Calculated properties

crystal & space group & case & functional & remark & result & measured \\
\hline
BeFeNiSi & F-43m & (110) surface, 3.8 Å film & PET-OMat-S (machine-learned potential) & - & surface energy σ 2.07 J m⁻² & - \\
ordered Si$_{0.5}$Ge$_{0.375}$Sn$_{0.125}$ & R3m & Mg on the Sn site (Mg$_{Sn}$), 1 in 4 & PET-OMAD-S (machine-learned potential) & - & substitution energy 1.00 eV & - \\
low cristobalite (silicon(IV) oxide) & - & (001)-oriented surface, 8.8 Å film & LDA & - & calculated E$_{g}$ 3.47 eV & bulk SiO2 (hexagonal, P3121): band gap 8.9 eV (direct) \\
ZrMoSe4 & P-6m2 & Te substituting for Se (next to 3 Zr), 1 in 16 & r2SCAN+SOC & doubtful: the average over energy may be far from the value at the Fermi level itself, and can even change the other way & average DOS within approximately ±0.4 eV of the Fermi level 0.208 states/eV per atom & - \\
ordered In$_{0.5}$Ga$_{0.5}$N & Cm & neutral Ga vacancy (V$_{Ga}$) (site 2 of 3), 36-atom cell & PBE & - & total magnetic moment per cell 2.99 μ_B; highest spin moment of any atom 0.498 μ_B & - \\
SrMgInAg & I4/mmm & - & PBEsol & doubtful: the cell and its end members may not have kept one structure & SrMg$_{2}$Ag–SrIn$_{2}$Ag mixing energy (P4/mmm endmembers as reference) -29.89 meV atom⁻¹ & - \\
Hf5CN4 & Immm & neutral N vacancy (site 2 of 2), 30-atom cell, from the pure elements & PET-MAD-S 1.6 (machine-learned potential) & - & E$_{f}$ 3.46 eV & - \\
InO$_{3}$Sc & R3c & - & LDA & - & effective mass of electrons 0.40 m₀ & - \\